Simulation summary

r²SCAN gives CaAuAs (P6₃mc, no. 186) (remark: doubtful) a C44 of 24.27 GPa, a Poisson's ratio νH in the Hill approximation of 0.298, an isotropic aggregate VP of 3.811 km s⁻¹, a polycrystalline transverse sound velocity of 2.045 km s⁻¹ and a Debye temperature from elastic constants of 241.2 K.